We ran r²SCAN with HSE06 band edges on a Mg(La) center in CoLa3O6S3W (P63/m, #176) (defect formation energy minimized over growth conditions) (remark: further charges may be stable) and found that its formation energy with the Fermi level at midgap is 1.48 eV.
We ran r²SCAN with HSE06 band edges on interstitial O in AgZnPO4 (P21/c) and found that its (1+/0) donor level above the valence band is 0.66 eV, its (1+/0) donor level below the conduction band is 2.93 eV, its (0/1−) acceptor level above the valence band is 1.82 eV, its (0/1−) acceptor level below the conduction band is 1.77 eV, its (1−/2−) double acceptor level above the valence band is 2.87 eV and its (1−/2−) double acceptor level below the conduction band is 0.72 eV.
We ran DFT-r2SCAN on Ca5Ge3(001) (I4/mcm, #140) (top layer Ge, then 2 Ca and, on the other side, top layer 2 Ca, then CaGe2) and found that its averaged surface energy E_surf is 1.02 J m⁻² and its average isotropic surface stress (positive = tensile) is -0.6 N/m.
We ran r²SCAN+rVV10 on potassium monophosphide(011) (P212121, #19) (top layer K, then K and K) and found that its lowest empty surface level below the bottom of the conduction band is 0.38 eV and its isotropic surface stress f (tensile positive) is 0.4 N/m.
We ran r²SCAN+rVV10 with HSE06 band edges on a Mg(Sc) center in spinel CdSc2Se4 (defect formation energy minimized over growth conditions) and found that its formation energy E_f of the defect with charge 0 for a Fermi level at the top of the valence band is 1.06 eV and its formation energy E_f of the defect with charge -1 for a Fermi level at the top of the valence band is 1.11 eV.
We ran r²SCAN+rVV10 with HSE06 band edges on a v(Sb) center in AlGa4Sb5 (R3m, #160) (at (0, 0, 0.25) on Wyckoff site 3a, growth optimized to form this defect) (remark: further charges may be stable) and found that its formation energy E_f of the defect with charge +2 for a Fermi level at the top of the valence band is 3.19 eV, its formation energy E_f of the defect with charge +1 for a Fermi level at the top of the valence band is 2.59 eV, its formation energy E_f of the defect with charge -1 for a Fermi level at the top of the valence band is 3.10 eV, its formation energy E_f of the defect with charge -2 for a Fermi level at the top of the valence band is 3.46 eV and its formation energy E_f of the defect with charge -3 for a Fermi level at the top of the valence band is 3.76 eV.
We ran r²SCAN+rVV10 on In3S6Sb(101) (P21/m, #11) (top layer half a layer of Sb, then 3 S, from the bulk band edges) and found that its valence band maximum below the vacuum level is 5.8 eV.
We ran DD-RSH-CAM on Ta on Ho's site in HoTaO4 (C2/c) (remark: 4f levels left out) and found that its (1−/2−) double acceptor level above the valence band is 6.12 eV, its (1−/2−) double acceptor level below the conduction band is 0.85 eV, its (2−/4−) transition level above the valence band is 6.40 eV and its (2−/4−) transition level below the conduction band is 0.57 eV.
We ran DFT-r2SCAN on CoNbSi(001) (Pnma, #62) (top layer Co, then Si) and found that its isotropic surface stress f (tensile positive) is 2.6 N/m.
We ran DFT-HSE06 on a Fe(Zn) center in 6H-zinc(II) sulfide (P63mc, #186) (2b position, fractional coordinates 1/3, 2/3, 0.83) and found that its (1+/0) donor level above the valence band is 0.61 eV, its (1+/0) donor level below the conduction band is 2.78 eV, its (0/1−) acceptor level above the valence band is 3.23 eV and its (0/1−) acceptor level below the conduction band is 0.16 eV. Experimentally, ZnS (phase not stated) has a defect level above the valence band of 2.01 eV (for Fe, donor (0/+), substitutional on cation site).
When Hf(Al)-N(O) in rhombohedral lanthanum aluminum oxide (R-3c, #167) is calculated with PBE0 (remark: Hf_Al–N_O(+5) is lower with its parts further apart; Hf_Al–N_O(+5) may not be converged), the pairing energy ((Hf(Al)-N(O))^{•••••} from Hf(Al)^{•} + N(O)^{••••}, positive means attraction) is -0.89 eV.
When an Au(C) center in cubic diamond (carbon) is calculated with DFT-HSE06, the ZPL position for hole capture by a center of charge -1 is 3.18 eV, the reorganisation energy λ for hole capture by a centre of charge -1 is 0.15 eV, the average phonon energy ⟨ħω⟩ for hole trapping at a defect of charge -1 is 95 meV, the lower limit of the Huang-Rhys parameter for hole capture at q = -1 is 1.6, the classical NMP hole-capture barrier (initial charge state -1) is 14.97 eV and the photoluminescence peak energy for radiative recombination of a valence-band hole with the defect in charge state -1 is 3.03 eV.